| compound | system | method | remark | result |
|---|---|---|---|---|
| wurtzite GaN | (H_{i} + V_{Ga}) complex, total magnetization (μB): 1 for q = -1, 0 for q = -2 | HSE06 + one-dimensional multiphonon theory | other routes probably dominate; depends on where the coupling is taken; such values missed their lab check badly, and real capture can be far faster | direct multiphonon capture cross-section at 300 K (electron capture at charge -1) 3.4e-21 cm²; direct multiphonon capture cross-section at 150 K (electron capture at charge -1) 4.1e-22 cm²; direct multiphonon capture cross-section at 450 K (electron capture at charge -1) 1.4e-20 cm²; direct multiphonon capture coefficient at 300 K (electron capture at charge -1) 8.8e-14 cm³/s; activation energy of the capture cross-section near 300 K (electron capture at charge -1) 0.09 eV |
| interstitial C at the (112)[1-10] symmetric tilt grain boundary in C11b WSi2 | one solute atom per 0.82 nm² | r2SCAN | not checked against measurements | Rice-Wang change in the work of separation per solute atom (negative if embrittling) (solute at its most stable site on either fracture surface) -1.21 eV; change in the work of separation per area (solute at its most stable site on either fracture surface) -0.24 J/m²; free-surface segregation energy from an interstitial site in bulk WSi2 (negative if bound) (solute at its most stable site on either fracture surface) -3.50 eV |
| gas-phase silyl group transfer between Co(CH2CHCH2)(CO)3 and SiH4 producing Co(SiH3)(CO)3 and CH3CHCH2 | - | r2SCAN-D4//ωB97X-D3(BJ) | not checked against measurements; part of the path wasn't followed, so the barrier may be higher | activation enthalpy at 298 K (from separated reactants, singlet path) 89.2 kJ/mol |
| clean Si(001)-2x1 | reaction BH3(g) → BH2* + H* (dissociative adsorption) at facing atoms of two dimer rows (bare Si and bare Si), cell cross-section 2.36 nm² parallel to the surface | rev-vdW-DF2//r2SCAN+rVV10 | not checked against measurements | adsorption energy before reaction (negative if bound) -1.29 eV |